DFT results

LaTaO$_4$ [Cmc2$_1$], (010)-oriented surface, 7.3 Å film
functional: MACE-MPA-0 (machine-learned potential)
surface energy: 0.68 J/m2

PdNiGaAs [Pmn2$_1$], (010)-oriented surface, 5.6 Å film
functional: r2SCAN meta-GGA
work function: 5.06 eV

NbFeSb half-Heusler, (110)-oriented surface, 12.6 Å film
functional: r2SCAN meta-GGA
remark: doubtful
surface energy: 2.12 J/m2

TiSiC2 [P3m1]
functional: MACE-MPA-0+D3(BJ) (machine-learned potential)
bulk modulus: 193 GPa

ordered GaSb$_{0.75}$P$_{0.25}$ [P$\bar{4}$3m]
functional: DFT (PBEsol)
density of states within about 0.4 eV of the Fermi level: 0.040 states/eV per atom

tetragonal WSi2 [I4/mmm], under -3.6% of biaxial strain in the (001) plane
functional: RPBE
density of states within about 0.4 eV of the Fermi level: 0.170 states/eV per atom

NaCaLaI$_6$ [P312]
functional: HSE06@PBE
remark: doubtful
calculated smallest direct gap: 6.082 eV

Fe$_3$CoPdNi [Amm2]
functional: r2SCAN meta-GGA
remark: doubtful: it relaxed to a cell whose proportions differ from the given one's by over 8%
density of states within about 0.4 eV of the Fermi level: 0.754 states/eV per atom
spin polarisation near the Fermi level: -65.80 %
largest spin moment on one atom: 3.162 μB